Simulation summary

InGaZnO<sub>4</sub> (amorphous, low density, 5.53 g/cm³), O atom (neighbours Ga at 1.86 Å (which has 4 O), Zn at 1.95 Å (4 O), In at 2.19 Å (5 O); H at 1.76 Å; 1.76 Å from the defect) with the most spin in its sphere at an O vacancy holding two H (charge +1; as two H on metals; the missing O was bonded to 2 In, 1 Ga and 1 Zn; nearest metals Ga at 1.7 Å, Zn at 2.0 Å, In at 2.6 Å, In at 2.9 Å and Ga at 3.1 Å) by r²SCAN (remark: a learned potential made the glass; the structure isn't a minimum in HSE06; this form is never the stable one in HSE06) => net s spin on the atom (in its PAW sphere) 0.014 electrons, net p spin on the atom (in its PAW sphere) 0.241 electrons